DFT results

We ran B2GP-PLYP-D3(BJ)//ωB97X-D3(BJ) on the vapor-phase elimination of atomic F from CF₃CO to give CF₂CO (parent molecule: trifluoroacetyl radical) (remark: not checked against measurements) and found that its bond cleavage energy at 0 K is 3.80 eV.